First-principles data

| Compound | Symmetry | Theory | Result |
|---|---|---|---|
| Mg3Ti2TaN6 | C2/m | DFT (r2SCAN) | absorption cross section per unit volume of a small sphere in water from 400 to 700 nm 4.8 μm²/μm³; absorption cross section per unit volume of a small sphere in water from 700 to 1350 nm 12 μm²/μm³ |
| SrZnUO5 | C2/c | DFT (r2SCAN) | theoretical E_gap 2.01 eV |
| AgCuIn2Te4 | I-42m | r²SCAN+rVV10 | compression modulus 49 GPa |
| La2MgVO6 | P21/c | r²SCAN+U | average vanadium spin moment with its induced spin polarisation included 1 Bohr magnetons |